Computed values

We ran r²SCAN+U+rVV10 shifted to the HSE06 gap on Hg2CrF8 (C2/m) and found that its RI at 589 nm (28° from the c axis) is 1.73, its refractive index at 589 nm for light polarized along b is 1.80 and its RI at 589 nm (vibration direction 21° from a) is 1.84.
We ran r²SCAN on orthorhombic TiTa5W6 (Immm) and found that its real part of the relative permittivity at 633 nm is -2.1 and its imaginary permittivity ε″ at 633 nm is 14.
When VO2F (Cc) is calculated with r²SCAN shifted to the HSE06 gap, the refractive index at 589 nm for light polarized along b is 2.18, the RI at 589 nm (vibration direction 4° from a) is 2.18 and the refractive index at 589 nm nearly normal to the ab plane is 2.43.
We ran HSE on Co3Cr3Sb2O16 (P1) and found that its maximum magnitude of the atomic-sphere moment μ(Cr) is 1.73 μ_B and its maximum magnitude of the atomic-sphere moment μ(Co) is 1.01 μ_B.